Simulation summary

Sr2BiTaO6 (space group Pmm2) by PBEsol → density 6.590 g/cm³, mean distance to the nearest neighbour 2.089 Å, lattice constant a 3.969 Å, lattice constant b 7.799 Å, lattice constant c 5.383 Å, mean distance from the Sr site to its 8 nearest neighbours 2.763 Å